Simulation summary

* CoSc2VN4 (P21/c, #14): r2SCAN+rVV10 volume per atom 9.7 Å³/atom
* ZrTa2N2 (R-3m, #166): PBEsol net magnetization 0.00 μB per atom
* AlSbSiO6 (P42nm): r2SCAN+rVV10 net magnetization 0.00 μB per atom
* MnAlSi (P4/nmm), no spin: r2SCAN theoretical band gap 0.90 eV
* MgSc2Se4 spinel: diffusion Monte Carlo on cohesion (with LDA's fixed nodes) DMC cohesive energy 4.58 eV per atom
* CaAs2Se4 (P21/c, #14): r2SCAN net magnetization 0.00 μB per atom
* InSiPS2 (P21/c): r2SCAN+rVV10 net magnetization 0.00 μB per atom
* Y2GaP3 (P3m1): r2SCAN+rVV10 enthalpy of formation -1.40 eV per atom